Computed values

formula  case  theory  remark  free-surface segregation energy from its most stable form, off the lattice sites beside an empty Co site, in bulk CoSi2 (negative if bound) (solute on the Ru fracture surface) [eV]
Ti substituting for Co at the coincidence interface of Si-terminated CoSi2(111) with Ru(0001)  solute coverage 1 atom per 0.86 nm², 7:13 coincidence cell, 5.2° rotation, Ru strained 2% and 2%  r2SCAN meta-GGA  not checked against measurements; an idealized interface, with no sites tried inside the Ru; the conductor would break within itself first  -0.36